Simulation summary

At the LAK on r²SCAN geometries level, an In atom (bonded to 6 O at 2.13 to 2.29 Å) (the lower in coupling of 2 such) in non-crystalline In₂O₃ (quenched structure 4, no defects) (remark: such values missed their lab check, which had only other elements; a learned potential made the glass) shows an indium-115 quadrupolar coupling C_Q of 128 MHz. At the harmonic transition-state theory on RPBE//rev-vdW-DF2 level, the reaction MoO2Br2* → MoO2Br* + Br* on Mo(110) precovered with 10.7 H per nm² (1.12 nm² cell) (remark: it may split as it lands; the layer rearranges into a higher form than its reference, and a lower one may exist; may be too fast, as any rise to the separated fragments isn't counted) shows a lg(k_fwd/s⁻¹) at 200 °C of 11.2, a lg(k_fwd/s⁻¹) at 300 °C of 11.5 and a lg(k_fwd/s⁻¹) at 400 °C of 11.7. At the LAK on r²SCAN geometries level, an O atom (bonded to 4 Zn; 3.70 Å from the defect) at an O vacancy (charge +2; the missing O was bonded to 1 In and 3 Zn; nearest metals Zn at 1.7 Å, In at 2.0 Å, Zn at 2.6 Å, Zn at 3.1 Å and Zn at 3.2 Å) in amorphous oxide of In and Zn in the atomic ratio 1:3 (remark: such values missed their lab check; a learned potential made the glass) shows an oxygen-17 quadrupolar coupling C_Q of 2.73 MHz. According to hybrid DFT (HSE06), Si-substituted wurtzite AlN (cation-site fraction 12.5%) with compensating cation vacancies (cation-site fraction 4.17%) (stress-free, Al₄₀Si₆N₄₈ SQS supercell, one configuration) (remark: not checked against measurements) has a unit-cell parameter a of 3.089 Å and a lattice constant c of 4.941 Å. At the r²SCAN + spin-orbit coupling + Boltzmann transport with a constant mean free path level, LuNi₄Sn in F4̄3m, no. 216 (r²SCAN geometry) (remark: not checked against measurements) shows a transverse Lorentz-force magnetoresistance Δρ/ρ (mean over three axes, B × MFP = 100 T nm) of 2.1 %, a transverse Lorentz-force magnetoresistance Δρ/ρ (mean over three axes, B × MFP = 1000 T nm) of 42 %, a longitudinal orbital MR (three-axis average, field × mean free path = 100 T nm) of 1.2 % and a longitudinal orbital MR (three-axis average, field × mean free path = 1000 T nm) of 19 %. At the HSE06 ΔSCF on r²SCAN geometries level, interstitial Hf in monoclinic HfO2 in P21/c (charge +4, atom: Hf with 7 O at 1.97 to 2.43 Å and 1 Hf at 2.67 Å, part of the defect) (remark: such values missed their lab check, which had only other elements; the frozen core may make Hf's shifts 10 to 20% too large) shows a Hf 4f core-electron binding energy shift (ΔCEBE) relative to the pristine lattice of 0.70 eV. At the hybrid DFT (HSE06) level, a Si atom (bonded to 3 O at 1.63 to 1.65 Å and 1 Si at 2.41 Å; 1.4 Å from the defect's centre; 1.4 Å into the amorphous SiO2 from the SiO2/HfO2 interface nearest the channel's upper face) at an O vacancy (charge 0; 2.7 Å into the amorphous SiO2 from the SiO2/HfO2 interface nearest the channel's upper face) in a stack of HfO2/SiO2 on Si(001) (remark: one small model of the interface) shows a Si IAO charge (ground state) of 1.32 e. At the r²SCAN on r²SCAN+rVV10 geometries level, a P atom (bonded to 2 Ru and 2 Al of the surface) of reacted PCl3 (split into P (on Al and Ru) and 3 × Cl (on Al and Ru)) on bare RuAl(110) (coverage 1.00 per nm²) (remark: other products may be lower) shows a ground-state partial charge on P from Bader analysis of -0.34 e, a Bader atomic charge q(P) in the core-hole final state, hole charge counted of -0.64 e and a change in adsorbate Bader electron population from the ground state to the core-hole state (overestimates electron transfer) of 1.30. According to r²SCAN-D4//ωB97X-D3(BJ), the gas-phase dissociation ScCl2(NHMe) → ScCl(NHMe) + Cl (remark: not checked against measurements) has a bond dissociation energy at 0 K of 5.45 eV. At the DFT (r2SCAN) level, a Ga atom (bonded to 6 O; 3.99 Å from the defect) at an O vacancy (charge 0; the missing O was bonded to 3 Ga; nearest metals Ga at 1.2 Å, Ga at 1.9 Å, Ga at 2.5 Å, Ga at 3.3 Å and Ga at 3.4 Å) in amorphous Ga2O3 (remark: not checked against measurements; a learned potential made the glass; includes a lasting rearrangement of the glass; with the core hole its sign may differ) shows an initial-state contribution to the Ga 1s binding energy shift from the average over Ga atoms in the defect-free film of -0.30 eV and a defect-induced initial-state shift in the Ga 1s binding energy of the same atom of 0.21 eV. At the PW6B95-D3(BJ)//ωB97X-D3(BJ) level, the ligand-exchange pathway from WF₆ + SiCl₄ to WClF₅ + SiCl₃F in the gas phase (remark: not checked against measurements) shows a H(products) − H(reactants) at 298 K of -16.4 kJ/mol. At the HSE06-D3(BJ)//r²SCAN+rVV10 level, the reaction Cl* + H* → HCl(g) (recombinative desorption; both atoms leave one Ge atom) with both atoms from the first of two neighbouring top atoms that aren't dimerised (GeH-Cl and GeH-H) on otherwise H-covered Si(001)-2×1, with its top two layers of Ge (2.36 nm² simulation cell) (remark: not checked against measurements) shows a net reaction energy to the desorbed, separated products of 1.42 eV, a ΔE_r to the adsorbed product state, prior to desorption of 1.18 eV and a desorption energy of the gas-phase product of 0.25 eV. According to a mean-field microkinetic model on rev-vdW-DF2 (worse than guessing on published processes), Rh thermal ALD process [RhCl(CO)₂]2/HCOOH on Rh(211) (doses: 10 Pa for 2 s then 100 Pa for 10 s, with 5 s purges) (remark: this model missed its lab check; every site acts as a step edge in the model; the model has no sink for the precursor's carbon, so any that stays limits growth; rests on which adsorbates are assumed to crowd each other; by-products leave only because the model's crowding weakens their binding; the window has gaps) has a low-temperature edge of the ALD window for temperatures scanned from 50 to 400 °C of 50 °C. According to DFT (r2SCAN), S substituting for Ti at the coincidence interface of C54 TiSi2(001) with Si-terminated 3C-SiC(111) (substituting for Ti 0.8 Å from the interface plane, one solute atom per 0.59 nm², matched at 3:7 surface cells, rotated by 10.7°, SiC strained by 1.6% and 1%, with a the shortest axis and c the longest) (remark: not checked against measurements; an idealized interface, with no sites tried inside the SiC; the solute relaxes over 1 Å off that site) has a segregation energy relative to a substitutional site in bulk TiSi₂ (negative = favorable segregation) of -2.26 eV. At the r²SCAN-D4//PBE0-D3(BJ) level, the gas-phase reaction Co(CO)2(NO)(NCMe) → Co(CO)(NO)(NCMe) + CO (NCMe: acetonitrile) (remark: this method missed its lab check; the functionals disagree widely; the program warned about an electronic state) shows a bond dissociation enthalpy, ΔH_298 of 165.3 kJ/mol. According to scalar-relativistic r²SCAN, an isolated neutral Ga–As atom pair (lowest-lying state found, unrestricted orbitals) has an expectation value of the total spin-squared operator S² at r = 1.2 Å of 0.00, an expectation value of the total spin-squared operator S² at r = 1.3 Å of 0.00, an expectation value of the total spin-squared operator S² at r = 1.4 Å of 0.00, an expectation value of the total spin-squared operator S² at r = 1.5 Å of 0.00, an expectation value of the total spin-squared operator S² at r = 1.6 Å of 0.00 and an expectation value of the total spin-squared operator S² at r = 1.8 Å of 0.00.